C16H30CrO4P2 in P-1 by r2SCAN+rVV10 -> elastic constant C11 18.3 GPa, elastic constant C12 5.7 GPa, elastic constant C13 10.1 GPa, elastic constant C22 14.5 GPa, elastic constant C23 9.6 GPa, elastic constant C33 24.5 GPa
hafnium pentatelluride in Cm by r2SCAN+rVV10 -> elastic constant C11 55.4 GPa, elastic constant C12 17.2 GPa, elastic constant C13 3.9 GPa, elastic constant C22 88.3 GPa, elastic constant C23 9.1 GPa, elastic constant C33 29.9 GPa
Ag4Zn3Al2 in P-1 by r²SCAN -> elastic constant C44 42.5 GPa, elastic constant C55 47.1 GPa, elastic constant C66 45.0 GPa, elastic constant C14 0.8 GPa, elastic constant C15 11.5 GPa, elastic constant C16 -0.5 GPa
La5AuGa4Al15 in I4mm by r²SCAN -> elastic constant C11 115 GPa, elastic constant C12 52.8 GPa, elastic constant C13 63.6 GPa, elastic constant C33 118 GPa, elastic constant C44 37.0 GPa, elastic constant C66 52.3 GPa
CrIr2 in Pnma by r²SCAN -> elastic constant C11 516 GPa, elastic constant C12 133 GPa, elastic constant C13 148 GPa, elastic constant C22 523 GPa, elastic constant C23 147 GPa, elastic constant C33 520 GPa
NiPt2Sn4 in R-3m by r²SCAN -> elastic constant C11 169 GPa, elastic constant C12 103 GPa, elastic constant C13 81.8 GPa, elastic constant C33 201 GPa, elastic constant C44 51.6 GPa, elastic constant C14 5.7 GPa
CaFeP2O7 in P-1 by r2SCAN+U -> elastic constant C11 209 GPa, elastic constant C12 52.7 GPa, elastic constant C13 41.9 GPa, elastic constant C22 161 GPa, elastic constant C23 63.9 GPa, elastic constant C33 99.7 GPa
GeSiON2 in P21 by r²SCAN -> elastic constant C44 102 GPa, elastic constant C55 74.3 GPa, elastic constant C66 70.9 GPa, elastic constant C15 -17.1 GPa, elastic constant C25 -5.4 GPa, elastic constant C35 0.6 GPa
NdTmS3 in P21/m by r²SCAN -> elastic constant C11 136 GPa, elastic constant C12 51.8 GPa, elastic constant C13 56.2 GPa, elastic constant C22 158 GPa, elastic constant C23 54.9 GPa, elastic constant C33 136 GPa
Ba2TaO5 in Pnma by r²SCAN -> elastic constant C44 44.8 GPa, elastic constant C55 36.2 GPa, elastic constant C66 36.8 GPa
NiRu4Ir in Amm2 by r²SCAN -> elastic constant C11 633 GPa, elastic constant C12 187 GPa, elastic constant C13 188 GPa, elastic constant C22 581 GPa, elastic constant C23 200 GPa, elastic constant C33 567 GPa
ordered W0.25Mo0.75Se2 in P-6m2 by r2SCAN+rVV10 -> elastic constant C11 190 GPa, elastic constant C12 45.2 GPa, elastic constant C13 11.3 GPa, elastic constant C33 47.9 GPa, elastic constant C44 15.7 GPa
Na2CoU2(C2O4)6·4H2O in P-1 by r2SCAN+U -> elastic constant C24 3.4 GPa, elastic constant C25 -1.1 GPa, elastic constant C26 -6.9 GPa, elastic constant C34 -1.2 GPa, elastic constant C35 -3.3 GPa, elastic constant C36 -8.0 GPa
LaMg2Au4Zn in R-3m by r²SCAN -> elastic constant C11 138 GPa, elastic constant C12 62.8 GPa, elastic constant C13 68.6 GPa, elastic constant C33 107 GPa, elastic constant C44 19.1 GPa, elastic constant C14 -11.8 GPa
Mg3HfPd4 in P4/mmm by r²SCAN -> elastic constant C11 119 GPa, elastic constant C12 85.0 GPa, elastic constant C13 97.3 GPa, elastic constant C33 130 GPa, elastic constant C44 51.6 GPa, elastic constant C66 62.8 GPa
Ti2RuIr in P4/mmm by r²SCAN -> elastic constant C11 364 GPa, elastic constant C12 180 GPa, elastic constant C13 184 GPa, elastic constant C33 311 GPa, elastic constant C44 96.3 GPa, elastic constant C66 133 GPa